First-principles data

MeNH2 adsorbed on bare monoclinic HfO2(-111), non-dissociative adsorption, θ = 0.76 nm⁻²; r2SCAN+rVV10; adsorption energy (negative if bound): -1.61 eV
β-Si$_3$N$_4$(0001) with 6.0 NH$_2$/nm² and 6.0 NH/nm², band of the N-H stretch of weakly hydrogen-bonded NH bonded to two Si (one mode per cell) at the reacting site before the step N-HfCl3* + N2H4 → N-HfCl2(NHNH2)* + HCl (earlier: HfCl4 binds at N-H and loses Cl as HCl), slab model with a cell area of 1.5 nm²; r2SCAN+rVV10 (remark: such values missed their lab check in r2SCAN+rVV10); ω$_{harm}$: 3366 1/cm; harmonic frequency with H replaced by D: 2459 1/cm
amorphous indium-gallium oxide (1:2 In:Ga), O atom (neighbours Ga at 1.88 Å (which has 4 O), Ga at 1.90 Å (4 O), Ga at 1.91 Å (4 O); 2.08 Å from the defect) at an O vacancy (charge +2; the missing O was bonded to 3 Ga; nearest metals Ga at 2.0 Å, Ga at 2.1 Å, Ga at 2.2 Å, In at 3.2 Å and Ga at 3.7 Å); r2SCAN with a full core hole (remark: such values missed their lab check; a learned potential made the glass; includes a lasting rearrangement of the glass); shift in the O K-edge absorption threshold with respect to the same atom without the defect: 0.49 eV; defect-induced shift of the same atom's O K-edge absorption centroid: 0.03 eV
outward hopping of N atoms at the Ti$_5$Si$_3$(0001) surface with Si/Ti termination, N coverage 10.4 atoms/nm² (5 per cell), most weakly bound atom moving from its most stable subsurface site (depth ≤ 2.15 Å) to its most stable surface site, the rest staying adsorbed; rev-vdW-DF2 (remark: not checked against measurements; metastable, as a structure with one of the layer's atoms under the surface lies lower; the highest saddle may be that of a move along the surface); overall barrier height excluding zero-point energy: 3.66 eV
amorphous In-Ga-Zn oxide (In:Ga:Zn = 2:3:1), Ga atom (bonded to 4 O; 3.28 Å from the defect) at interstitial H (charge +1; as a hydroxyl; nearest metals Ga at 2.5 Å, In at 2.6 Å, Zn at 2.7 Å, In at 2.8 Å and Ga at 2.8 Å); r²SCAN (remark: such values missed their lab check; a learned potential made the glass); ⁷¹Ga quadrupole coupling constant (C_Q): -15.6 MHz; η$_Q$: 0.82
aqueous-phase Si–O bond cleavage by H2O, aided by NH$_3$, in the SiO_xN_y model cluster Si(NH$_2$)$_2$(OH)-OSiH$_3$, plus 3 explicit H2O, etchant conc. 1 M, proceeding associatively; r2SCAN-D4/SMD//B3LYP-D4 (remark: this method missed its lab check); G(product complex) − G(separated reactants) at 25 °C: 14.8 kJ/mol
(101) surface of α-cristobalite SiO$_2$ with 4.9 Q³ silanols/nm², loss peak (mostly the O-H stretch of hydrogen-bonded OH bonded to La and Si; the lower in wavenumber of 2 such) in the infrared difference spectrum (after less before, reacting groups only, field normal to the surface, 20 cm-1 line width) of the step La-O-H* + Hf(NMe2)4 → La-O-Hf(NMe2)3* + HNMe2 (earlier: LaCp3 binds at O-H and loses Cp as CpH, then H2O replaces the grafted group's Cp with OH, releasing CpH (twice)), slab model with a cell area of 1.6 nm²; r2SCAN+rVV10 (remark: not checked against measurements; other bonds also changed, which the equation doesn't show; the product may have lower forms); decrease in IR intensity per cell (single-line equivalent, matched by peak height): 340 km/mol
glassy Y$_2$Si$_2$O$_7$, one H2 molecule, lowest-energy site in one cell, centered 2.5 Å from the nearest atom of the pristine glass, shortest contact H–O 2.17 Å; r2SCAN+rVV10 (remark: not checked against measurements; a learned potential made the glass); dissolution energy (referenced to the free gas, negative if favorable): -0.22 eV; zero-point energy correction to the solution energy: 0.16 eV
rutile TiO$_2$, vacant O site paired with Mg at the Ti position, charge 0, atom: Mg with 5 O at 1.94 to 2.03 Å, part of the defect; PBEsol ΔSCF on r2SCAN geometries (remark: such values missed their lab check, which had only other elements; the frozen core may make Mg's shifts 10 to 20% too large); Mg 2p core-level shift with respect to Mg_Ti in the -2 charge state: 0.31 eV
hydrogen interstitial near the interface between orthorhombic Hf$_{0.5}$Zr$_{0.5}$O$_2$(100) and amorphous SiO$_2$, 6.2 Å into the orthorhombic Hf0.5Zr0.5O2 from interface 2, bonded to 1 O at charge +1, bonded to 1 Hf + 1 Zr at charge -1, Fermi level at the VBM of orthorhombic Hf0.5Zr0.5O2, against H2 molecules; HISS (remark: one site in one model; the H stays a proton, with its electrons on the stack's own atoms; not checked against measurements); formation energy for a defect charge of 0: 2.68 eV
amorphous gallium-zinc oxide (2:1 Ga:Zn), O atom (bonded to 2 Ga and 1 Zn; 2.60 Å from the defect) at interstitial H (charge -1; as H on metal; nearest metals Ga at 1.6 Å, Zn at 2.1 Å, Zn at 2.8 Å, Ga at 2.9 Å and Zn at 3.5 Å); r²SCAN (remark: not checked against measurements; a learned potential made the glass; usually not the lowest form at this charge; includes a lasting rearrangement of the glass; without the cell's charged background, about 0.2 eV higher per unit of positive charge; with the core hole its sign may differ); initial-state chemical shift of the O 1s binding energy from its mean in the defect-free film: -0.25 eV; initial-state O 1s core-level shift (CLS) from the same atom's binding energy in the pristine structure: -0.10 eV
ZnF$_2$(110) with a single extra ZnF$_2$ formula unit, ligand transfer F* + AlCl(CH3)2 → Cl* + AlF(CH3)2, which hands Cl to the added Zn atom (originally bonded to 5 F), in-plane supercell area: 1.65 nm2; rev-vdW-DF2//r2SCAN+rVV10 (remark: not checked against measurements; the product has a lower form); energy of the separated products relative to the separated reactants: -0.46 eV; desorption energy of the volatile product: 1.82 eV
gas-phase dissociation FeCpMe(CO)2⁻ → FeCp(CO)2⁻ + CH3; ωB97M-V//ωB97X-D3(BJ) (remark: not checked against measurements; the double hybrid and the other functionals disagree); dissociation energy at 0 K: 1.02 eV
(OH + H)/Si(100)-(2×1) (one pair per dimer, all OH on one side of the row), S atom (in a molecule with no bond to the surface; bonded to 3 O and C; accepting an H bond from O) of intact adsorbed MeSO3H, 0.85 nm⁻² coverage; r2SCAN ΔSCF on r2SCAN+rVV10 geometries (remark: not checked against measurements; the surface is metastable, as it has a lower form; at best metastable, as a reacted form is lower); S 2p3/2 core-level shift (CLS) referenced to S with 3 O and one C as bonded neighbors in the free methanesulfonic acid molecule: -1.30 eV; initial-state part of the S 2p3/2 shift (relative to S bonded to 3 O and C in gaseous MeSO3H): 0.22 eV; final-state (screening) part of the S 2p3/2 shift (relative to S bonded to 3 O and C in gaseous MeSO3H): -1.52 eV
adsorbate-free rutile GeO$_2$(110), etch step *GeBr + HBr(g) → *GeBr-Br + H (on 1 O) (HBr splitting its H-Br bond; once the site has reacted with 1 HBr), lateral cell size: 1.07 nm²; rev-vdW-DF2//r2SCAN+rVV10 (remark: not checked against measurements; other bonds change too; sensitive to the slab's thickness); reaction energy from separated reactants to product: -1.31 eV
amorphous In-Zn oxide (In:Zn = 1:1), O atom (bonded to 3 In and 1 Zn; 2.71 Å from the defect) at an O vacancy with one H 4.2 Å away (charge +1; as H on metal; the missing O was bonded to 3 In and 1 Zn; the metals nearest to the vacant site are In at 2.0 Å, In at 2.3 Å, In at 2.5 Å, Zn at 2.6 Å and Zn at 2.6 Å); r²SCAN (remark: such values missed their lab check; a learned potential made the glass); ¹⁷O C_Q: 3.20 MHz; η$_Q$: 0.74